Computed values

Q: What does r2SCAN on HSE06 geometries give for a Co atom occupying a Hf lattice site (Co_Hf) in hafnon (hafnium silicate) (charge +1, spin 3, about C1 symmetry, nucleus: O with 1 Si at 1.64 Å, 1 Co at 1.93 Å and 1 Hf at 2.28 Å, 1.93 Å from the atom with the most spin) (remark: a lower, rearranged state exists; the ground state is unsure)?
A: The ¹⁷O quadrupole coupling constant is -3.81 MHz and the local spin population from Voronoi analysis is 0.187 electrons.